Relaxed structures from a DFT study of the reaction SiH3CH3* → CH3* + SiH3* on Ru/Si-terminated CsCl-type RuSi(110) precovered with 2.1 tmm per nm²

They can include metastable forms and reference structures, such as a clean host or a free molecule. Learned potentials proposed many of the starting structures, and made any amorphous part.

A slab (C8H12Ru32Si32), relaxed in rev-vdW-DF2 with the first 32 atoms held:
84
Lattice="10.1525 0 0 -3.3842 9.5719 0 0 0 22.5" pbc="T T F"
Ru 0.846 1.196 6
Si 3.384 1.196 6
Ru 5.922 1.196 6
Si 8.46 1.196 6
Si 0 3.59 6
Ru 2.538 3.59 6
Si 5.076 3.59 6
Ru 7.614 3.59 6
Ru -0.846 5.982 6
Si 1.692 5.982 6
Ru 4.23 5.982 6
Si 6.768 5.982 6
Si -1.692 8.375 6
Ru 0.846 8.375 6
Si 3.384 8.375 6
Ru 5.922 8.375 6
Si 0 0 8.072
Ru 2.538 0 8.072
Si 5.076 0 8.072
Ru 7.614 0 8.072
Ru -0.846 2.393 8.072
Si 1.692 2.393 8.072
Ru 4.23 2.393 8.072
Si 6.768 2.393 8.072
Si -1.692 4.786 8.072
Ru 0.846 4.786 8.072
Si 3.384 4.786 8.072
Ru 5.922 4.786 8.072
Ru -2.538 7.179 8.072
Si 0 7.179 8.072
Ru 2.538 7.179 8.072
Si 5.076 7.179 8.072
Ru 0.88 1.186 10.082
Ru 5.888 1.208 10.082
Ru 2.568 3.574 10.099
Ru 7.593 3.618 10.082
Ru -0.871 6.006 10.099
Ru 4.255 5.959 10.099
Ru 5.943 8.347 10.081
Ru 0.815 8.391 10.099
Si 3.384 1.197 10.213
Si 8.461 1.197 10.166
Si 0.002 3.593 10.161
Si 5.092 3.579 10.232
Si 1.692 5.983 10.174
Si 6.768 5.982 10.213
Si -1.709 8.387 10.231
Si 3.381 8.373 10.161
Ru -0.832 2.412 12.083
Ru 0.845 4.786 12.116
Ru 2.538 7.18 12.117
Ru 4.216 9.554 12.081
Si 5.075 0.004 12.231
Si 1.693 2.389 12.231
Ru 4.231 2.406 12.216
Si 3.343 4.815 12.198
Ru 5.911 4.781 12.216
Si 8.456 4.786 12.231
Ru -2.527 7.185 12.214
Si 0.041 7.15 12.198
Si 5.08 7.181 12.23
Ru -0.846 9.559 12.215
Si 10.069 0.058 12.548
Si 6.851 2.336 12.547
C 10.092 0.043 14.521
C 6.829 2.351 14.519
C 4.341 2.572 14.467
C 5.622 3.204 14.541
C 5.79 4.622 14.468
C -2.407 7.344 14.465
C -2.239 8.762 14.542
C -0.958 9.393 14.466
H 3.49 3.188 14.777
H 4.926 5.22 14.778
H -1.544 6.745 14.773
H -0.106 8.779 14.775
H 2.45 0.84 14.855
H 0.09 1.049 14.929
H 6.678 1.345 14.927
H 4.318 1.554 14.856
H 7.727 2.829 14.928
H 6.743 4.984 14.857
H 6.793 6.982 14.855
H 5.81 9.136 14.929
